Simulation summary

single Fe atom on freestanding monolayer 1H-WSe₂ with an O_Se substitutional defect in the upper face; RPBE on r2SCAN+rVV10 geometries (remark: not checked against measurements; assumes that the spin changes freely); crossing barrier from the upper face to the lower face, with the landed adatom as initial state: 1.33 eV; bottom-to-top penetration barrier (E_b) from the as-landed adsorbed state: 1.41 eV
isolated Si adatom on an unsupported WSi₂N₄ monolayer; r2SCAN+rVV10 + SOC (remark: such values missed their lab check); (+1/0) thermodynamic transition level above the valence band edge: 0.10 eV; (+1/0) thermodynamic transition level below the conduction band edge: 2.12 eV; charge-state transition energy E(+1/0) on the absolute vacuum scale: -5.11 eV; (0/−1) thermodynamic transition level above the valence band edge: 1.86 eV; (0/−1) thermodynamic transition level below the conduction band edge: 0.37 eV; charge-state transition energy E(0/-1) on the absolute vacuum scale: -3.36 eV
fluorinated bixbyite Y2O3(111), with 3.1 bridging F per nm², etch step *YF + *O + HF(g) + HF(g) → *YF-F + *O-H + HF(g) (HF splitting its H-F bond over YF and O, with a second HF as the proton's relay), at a site with one Y that starts bonded to O at 2.21, O at 2.27, O at 2.30, O at 2.32, O at 2.34 and F at 2.40 Å, 1.94 nm² cell; rev-vdW-DF2//r2SCAN+rVV10 (remark: not checked against measurements); E(separated products) − E(separated reactants): -1.40 eV; energy of the separated products relative to the separated reactants for the best site found: -1.49 eV; reaction energy from separated reactants to adsorbed products: -2.11 eV; desorption energy of the gas-phase product: 0.71 eV
vapor-phase ligand metathesis of Co(CH₂CHCH₂)(CO)₃ with SiH(CH₃)₃ giving CoH(CO)₃ and Si(CH₂CHCH₂)(CH₃)₃; transition-state theory with Eckart tunneling on ωB97M-V//ωB97X-D3(BJ) (remark: not checked against measurements); common logarithm of the limiting high-pressure reaction probability per collision at 100 °C: -24.2; common logarithm of the limiting high-pressure reaction probability per collision at 200 °C: -20.4; common logarithm of the limiting high-pressure reaction probability per collision at 300 °C: -17.9; common logarithm of the limiting high-pressure reaction probability per collision at 400 °C: -16.1
diffusion of the interstitial N along the Σ3 (112)[1-10] symmetric tilt grain boundary in L12 Al3Sc; RPBE (remark: not checked against measurements); migration activation energy E_a,m parallel to [11̄0]: 1.12 eV; migration activation energy E_a,m parallel to [111̄]: 1.47 eV; migration barrier along the easiest direction, referenced to bulk: 0.22 eV; migration barrier in the easiest direction minus the bulk's, plus the segregation energy: -0.62 eV
gas-phase dissociative electron attachment e⁻ + TaCl4(Me-amd) → TaCl3(Me-amd) + Cl⁻, Me-amd: N,N'-dimethylacetamidinato; PBE0-D3(BJ)//ωB97X-D3(BJ) (remark: not checked against measurements); thermodynamic threshold energy at 0 K: 0.37 eV
an O vacancy near the interface of HfSiO4 on Si(001), 2.9 Å into the amorphous HfSiO4 from interface 2, the lower (001) face of Si against HfSiO4, at a site bonded to 3 Hf; HSE06 hybrid DFT (remark: one site in one model; includes a wider rearrangement of the stack; not converged with the cell's size; a lower structure may be missing; this method missed its lab check); thermodynamic transition level ε(+2/0) relative to the Si valence band maximum: 0.47 eV; E_C − E_t (+2/0, Si): 0.65 eV; defect level (+2/0) above E_V of a-HfSiO₄: 3.74 eV; E_C − E_t (+2/0, a-HfSiO₄): 2.16 eV
amorphous Ga-Zn mixed oxide with a molar Ga-to-Zn ratio of 1:2, Ga atom (bonded to 5 O and 1 H; to 5 O without the defect; 1.72 Å from the defect) at interstitial H (charge -1; as H on metal; nearest metals Zn at 1.7 Å, Ga at 1.7 Å, Zn at 2.7 Å, Zn at 3.0 Å and Zn at 3.1 Å); r2SCAN meta-GGA (remark: not checked against measurements; a learned potential made the glass; usually not the lowest form at this charge; without the cell's charged background, about 0.2 eV higher per unit of positive charge; with the core hole its sign may differ); Ga 1s binding energy shift in the initial-state approximation, relative to the Ga mean in the pristine film: -0.03 eV; initial-state Ga 1s core-level binding energy shift relative to the same atom in the defect-free structure: 0.14 eV